Computed values

| formula | space group | system | theory | remark | result |
|---|---|---|---|---|---|
| Zr6PtAg | Pm-3 | - | GGA-PBEsol | without LO-TO splitting | highest optical phonon frequency at Γ 234 cm-1 |
| Ca₂Al₂Se₅ | P3̄m1 | +0.5% (0001) biaxial strain | MACE-MPA-0+D3(BJ) (machine-learned potential) | - | atomic volume 25.9 A^3/atom |
| HgMg₃S₃Se | R3m | - | PET-OMAD-S (machine-learned potential) | - | E_form -1.06 eV/atom |
| Li₂CdSiSe₄ | I4̄ | -2.4% axial strain along [100] at fixed cross-section | HSE | - | mean nearest-neighbor separation 2.385 Å; d_min(Si–first shell) 2.272 Å; longest Si bond length in the first coordination shell 2.274 Å |